Simulation summary

gamma-LiFeO2 (I41/amd) by a search for hops corrected in HSE06 (with a learned potential, which alone relaxed some or all structures) => activation energy for lithium migration by the vacancy mechanism along the most favourable path, calculated with HSE06 0.83 eV
monoclinic AlLi₄Mg₂Mn₂O₁₂Sc₃ (C2, no. 5), ion: Li, by: vacancy, directions: 1 by a search for hops corrected in HSE06 (with a learned potential, which alone relaxed some or all structures) => activation energy for lithium migration by the vacancy mechanism along the most favourable path, calculated with HSE06 0.71 eV